Ti2GeSi3 [P2/c], +2% biaxial strain in the (001) plane by PBEsol => DOS within ~0.4 eV of EF 0.361 states/eV per atom, strain energy 9.833 meV per atom, mean in-plane stress σ∥ (positive = tensile) 5.686 GPa
TaNb2P3 [Immm] by SCAN => DOS within ~0.2 eV of EF 0.606 states/eV per atom
Nb6CoCu [Pm-3] by MACE-MPA-0 (machine-learned potential) => formation energy per atom 0.01 eV atom⁻¹
HfGeO4 (hafnium germanate) [P-42_1m] by HSE06 => computed band gap 4.02 eV
HfTiS2Se2, freestanding sheet, uniaxial strain of +1.5% parallel to the shortest primitive vector by SCAN => IP 5.89 eV
TiGe3O8 [C2/m], keeping the SnGe3O8 lattice by rev-vdW-DF2 => hole effective mass (harmonic mean over directions) 1.585 m_e
Hf4CN2 [I-4m2], -0.75% [110] uniaxial strain by PBE => unit cell dimension a 4.558 Å, c-axis length 9.220 Å, density 13.07 g/cm³, average distance from each atom to its closest neighbor 2.246 Å, minimum distance from C to its nearest neighbors 2.282 Å, longest C–neighbour distance in the first coordination sphere 2.300 Å
Zn8S7Se [P3m1], +1% uniaxial strain along [0001] by PBE0@PBE => computed band gap 3.58 eV